| Formula | Symmetry | System | observed | Functional | Electron affinity [eV] |
|---|---|---|---|---|---|
| rhombohedral Sb | R$\bar{3}$m, no. 166 | (11$\bar{2}$0) surface plane, 6.5 Å thick | - | DFT-PBEsol | 4.46 |
| Ga$_{3}$Al$_{2}$AsSb$_{4}$ | Imm2, no. 44 | (100) surface plane, 8.6 Å thick | - | DFT-PBEsol | 4.21 |
| β-Si$_{3}$N$_{4}$ | P6$_{3}$/m, no. 176 | (0001) surface plane, 5.8 Å thick | Si3N4 (amorphous): electron affinity 2 eV | PBEsol+D3(BJ) | 3.88 |
| MgO | - | thin film exposing the (10$\bar{1}$0) face, roughly 12 angstroms thick | - | WC | 1.87 |